Calculated properties

| Crystal | Symmetry | Functional | Result |
|---|---|---|---|
| CsBeF3 | Pnma | r2SCAN meta-GGA | nearest neighbours (Be–F) 1.51 Å; nearest neighbours (Cs–F) 2.97 Å |
| C11H16N4O | #2 | r2SCAN+rVV10 | hole mass (at 3° from [1−10]) 1.5 m_e; hole mass (at 8° from [110]) 18 m_e |
| Ta2Pt3Zn | #123 | r2SCAN meta-GGA | plasma frequency 5.52 eV; rms Fermi velocity 6.75 ×10⁵ m/s; resistivity times mean free path 11.8 ×10⁻¹⁶ Ω m²; lowest plasma frequency 5.28 eV; highest plasma frequency 5.64 eV; resistivity times mean free path along best axis 11.2 ×10⁻¹⁶ Ω m² |
| Sr2PdAu3Ge4 | #115 | r2SCAN meta-GGA | electrons per atom (filled shells, Ge 4p) 3.1; band centre from the Fermi level (filled shells, Ge 4p) -3.21 eV |
| C10H6O4N4 | #69 | r2SCAN+rVV10 | quadrupole coupling size (N) 4.36 MHz; highest NQR line (N) 4.21 MHz |
| Na3AmI6 | C2 | r2SCAN+rVV10 shifted to the HSE06 gap | refractive index at long wavelengths 1.93; electronic permittivity 3.74; refractive index at 589 nm 1.90; birefringence at long wavelengths 0.022; birefringence at 589 nm 0.423; onset of direct absorption at 1 per μm 1.87 eV |
| Ta8WMo2 | #12 | r2SCAN meta-GGA | states at the Fermi level per eV per atom of its element (Ta 5d) 0.75; states at the Fermi level per eV per atom of its element (W 5d) 0.59; states at the Fermi level per eV per atom of its element (Mo 4d) 0.50 |
| synchysite CaCe(CO3)2F | - | r2SCAN+U | formation energy -2.8 eV/atom |
| HfRh2Sn2 | #59 | r2SCAN meta-GGA | elastic constant (C11) 218 GPa; elastic constant (C12) 103 GPa; elastic constant (C13) 111 GPa; elastic constant (C22) 225 GPa; elastic constant (C23) 94.0 GPa; elastic constant (C33) 216 GPa |
| C36 HfFe2 | #194 | r2SCAN meta-GGA | calculated band gap with spin-orbit coupling 0.00 eV |
| HfPtCuAl | F-43m | r2SCAN meta-GGA | plasma frequency 3.29 eV; rms Fermi velocity 4.42 ×10⁵ m/s; resistivity times mean free path 20.8 ×10⁻¹⁶ Ω m² |
| Sr2ZrVO6 | #14 | r2SCAN+U | elastic constant (C44) 82.5 GPa; elastic constant (C55) 84.7 GPa; elastic constant (C66) 69.4 GPa; elastic constant (C15) 8.7 GPa; elastic constant (C25) -2.7 GPa; elastic constant (C35) 2.4 GPa |
| Rh2TaIn | #123 | r2SCAN meta-GGA | field gradient Vzz (In) -3.86 ×10²¹ V/m²; field gradient's asymmetry (In) 0.00; quadrupole coupling size (In) 72.1 MHz; highest NQR line (In) 12.0 MHz |
| CaIn2Sb2 | #194 | r2SCAN+rVV10 | colour CIELAB (L*) 75; colour CIELAB (a*) -1; colour CIELAB (b*) -5; colour CIELAB (C*) 5 |
| 1,4-dichlorobenzene (C6H4Cl2) | #14 | r2SCAN+rVV10 | volume 12 Å³/atom |
| AcI2F | #160 | r2SCAN+rVV10 | volume 34 Å³/atom |